Computed values

When Gd3CuGeS7 in P63 is calculated with DFT (r2SCAN), the electron effective mass is 1.70 electron masses.
We ran DFT (r2SCAN) on Mg2Ni3Sn2 in R3m and found that its absorption of a small sphere in water (400 to 700 nm) is 19 μm²/μm³ and its absorption of a small sphere in water (700 to 1350 nm) is 7.5 μm²/μm³.
When Pd3PrS4 in Pm-3n is calculated with DFT (r2SCAN) (remark: metallic, and in good metals electrons carry most of the heat), the bulk over shear modulus is 3.18, the longitudinal sound speed is 4.98 km/s, the transverse sound speed is 2.34 km/s, the mean sound speed is 2.64 km/s, the Debye temperature is 293 K and the minimum lattice thermal conductivity is 0.75 W/(m K).
We ran r2SCAN+U+rVV10 on WTlOCl4 in C2/m and found that its electrons per atom (filled shells, Tl 6s) is 1.9, its band centre from the valence band top (filled shells, Tl 6s) is -3.60 eV, its electrons per atom (filled shells, Tl 6p) is 0.6, its band centre from the valence band top (filled shells, Tl 6p) is -3.27 eV, its electrons per atom (filled shells, W 5d) is 3.5 and its band centre from the valence band top (filled shells, W 5d) is -4.57 eV.
We ran r2SCAN+U on AcCo4O8 in C2/m (remark: One compound that might be among its lowest competing phases, Ac4Co6O19 (structure by analogy, space group I23, with 29 atoms in its primitive cell), went uncalculated, so the energy above the hull may be too low) and found that its energy above hull is 36 meV/atom.
We ran DFT (r2SCAN) on PrSbO4 in P21/c and found that its elastic constant (C44) is 63.6 GPa, its elastic constant (C55) is 48.1 GPa, its elastic constant (C66) is 57.0 GPa, its elastic constant (C15) is 28.3 GPa, its elastic constant (C25) is 28.8 GPa and its elastic constant (C35) is 46.7 GPa.
When fingerite (V6Cu11O26) is calculated with r2SCAN shifted to the HSE06 gap, the onset of direct absorption at 1 per μm is 3.21 eV, the computed onset above band gap is 0.03 eV, the onset of direct absorption at 10 per μm is 3.27 eV, the direct absorption at 589 nm is 0.00 per μm and the efficiency of an ideal solar cell 0.5 μm thick by direct absorption is 2.7 %.
When FeMg2Sc2 in I4/mmm is calculated with DFT (r2SCAN), the formation energy is -0.04 eV per atom.
We ran DFT (r2SCAN) on ZnAuCuMn in F-43m and found that its shear modulus is 22.0 GPa, its Young's modulus is 62.4 GPa, its Poisson ratio is 0.42, its density is 10.9 g/cm³, its hydrostatic bulk modulus is 126 GPa and its universal anisotropy index is 67.
When InTa(PO4)2 in C2/m is calculated with r2SCAN + SOC, the valence spin splitting is 0.00 meV, the valence spin splitting coefficient α is 0.00 eV Å, the conduction spin splitting is 0.00 meV and the conduction spin splitting coefficient α is 0.00 eV Å.
When Ga2In6PdO8 in Fm-3m is calculated with hybrid DFT (HSE06), the computed band gap is 1.88 eV.
We ran DFT (r2SCAN) on Ti3MoGa2C2 in P3m1 and found that its elastic constant (C11) is 336 GPa, its elastic constant (C12) is 79.8 GPa, its elastic constant (C13) is 89.4 GPa, its elastic constant (C33) is 308 GPa, its elastic constant (C44) is 126 GPa and its elastic constant (C14) is -3.9 GPa.
When C10H5FN2 in P-1 is calculated with r2SCAN+rVV10, the elastic constant (C45) is 1.5 GPa, the elastic constant (C46) is 2.0 GPa and the elastic constant (C56) is 2.3 GPa.
When Sn2AgLiBr6 in R3 is calculated with r2SCAN+rVV10, the formation energy is -0.90 eV per atom.
When NaAlSe2O8 in C2/m is calculated with DFT (r2SCAN), the formation energy is -1.46 eV per atom.
We ran r2SCAN+rVV10 on CsAgLaCl5 in C2/c and found that its energy above hull is 94 meV/atom, its cohesive energy is 3.96 eV/atom and its density is 3.44 g/cm³.